Computed values

* gaseous HfF4(thf), name: tetrafluoro(tetrahydrofuran)hafnium: ωB97M-V//ωB97X-D3(BJ) (remark: the ion is at best metastable) Hf(6s) character of the attached electron's orbital at the anion's equilibrium geometry 42 %, Hf(5d) character of the attached electron's orbital at the anion's equilibrium geometry 38 %, weight of the relaxed anion's excess-electron orbital outside the span of the occupied free-atom shells 14 %, root-mean-square radius of the excess electron's orbital at the optimized anion geometry 1.9 Å
* gaseous HfO(OH), name: hydroxooxohafnium: ωB97M-V//ωB97X-D3(BJ) Hf(6s) character of the attached electron's orbital at the anion's equilibrium geometry 70 %, Hf(5d) character of the attached electron's orbital at the anion's equilibrium geometry 14 %, weight of the relaxed anion's excess-electron orbital outside the span of the occupied free-atom shells 12 %, root-mean-square radius of the excess electron's orbital at the optimized anion geometry 2.2 Å